| Crystal | Symmetry | System | Functional | Remark | Result |
|---|---|---|---|---|---|
| rutile germanium oxide | P42/mnm, no. 136 | substitutional nitrogen impurity at the oxygen site (N_O), -1 charge state, 1 × 10²⁰ defects per cm³, excluding phonon scattering by free carriers | r2SCAN + T-matrix and Boltzmann transport | this method missed its lab check on dopants that give free carriers; the defect's scattering is probably a little low | mean defect scattering rate of 1.5 THz phonons 0.027 ns⁻¹; mean defect scattering rate of 2 THz phonons 0.086 ns⁻¹; mean defect scattering rate of 3 THz phonons 0.61 ns⁻¹; mean defect scattering rate of 4 THz phonons 3.6 ns⁻¹; mean defect scattering rate of 6 THz phonons 24 ns⁻¹; mean defect scattering rate of 8 THz phonons 23 ns⁻¹ |
| beta-Ga2O3 | C2/m | interstitial Cu, charge +1, no free-carrier scattering, 1e20 defects/cm³ | HSE06 (partly with r2SCAN force constants) + T-matrix and Boltzmann transport | the same calculation in r2SCAN missed its lab check on dopants that give free carriers; the defect's scattering is probably a little low; the longest shear waves are probably too slow | mean defect scattering rate of 1 THz phonons 0.40 ns⁻¹ |